Computed values

crystal	symmetry	experimental value	method	shear modulus [GPa]	E [GPa]	Poisson's coefficient ν	mass per unit volume [g/cm^3]	hydrostatic bulk modulus [GPa]	elastic anisotropy index Aᵁ
C<sub>6</sub>H<sub>16</sub>Cl<sub>2</sub>GeP<sub>2</sub>	C2/c	-	r2SCAN+rVV10	6.8	17.6	0.28	1.73	13.1	0.49
Na2Al2Si3O10·2H2O	Fdd2	shear modulus = 28 GPa (natrolite, isotropic polycrystalline average), Poisson's ratio = 0.25 (natrolite, isotropic polycrystalline average), density = 2.245 g/cm³ (natrolite, 298 K, X-ray), bulk modulus = 48.9 GPa (natrolite, single crystal, 298 K, adiabatic)	r2SCAN	33.5	83.2	0.24	2.26	51.4	0.57
Mg4Pd2Sn3	C2/m	-	r2SCAN	24.3	65.2	0.34	5.99	68.6	0.55
La1 Si1	Cmcm	La1 Si1 (orthorhombic, Pnma): density = 5.386 g/cm³ (X-ray density)	r2SCAN	44.9	110	0.22	5.37	64.1	0.43